Computed values

Task: estimate the GGA-PBEsol result for the band of the symmetric Mo-Cl stretch of Cl bonded to Mo (one mode per cell) at the reacting site before the step O-MoCl4* + H2O → O-MoCl3(OH)* + HCl (earlier: MoCl5 binds at O-H and loses Cl as HCl) on α-cristobalite SiO2(101) with 4.9 single silanols per nm² (1.6 nm² cell) (remark: not checked against measurements; less sure, as it couples to atoms that were held).
Answer: infrared intensity (per cell, field normal to the surface) 22 km/mol

Q: What does rev-vdW-DF2 give for the band of the wag of SiH2 bonded to Cl and Si (one mode per cell) at the reacting site before the step SiH2Cl* → SiH* + HCl(g) (at two bonded surface atoms (Si-SiH2Cl and Si-H)) on otherwise H-covered Si(110) (1.3 nm² cell) (remark: not checked against measurements)?
A: The infrared intensity (per cell, field normal to the surface) is 94 km/mol.

Q: What does GGA-PBEsol give for the band of the torsion of CH3 bonded to N (mixed with the torsion of CH3 bonded to C; 2 modes per cell) at the reacting site after the step N-H* + Hf(NEtMe)4 → N-Hf(NEtMe)3* + HNEtMe on β-Si3N4(0001) with 6.0 NH2 and 6.0 NH per nm² (1.5 nm² cell) (remark: not checked against measurements; the product may have lower forms; less sure, as it couples to atoms that were held)?
A: The infrared intensity (per cell, field normal to the surface) is 4.4 km/mol.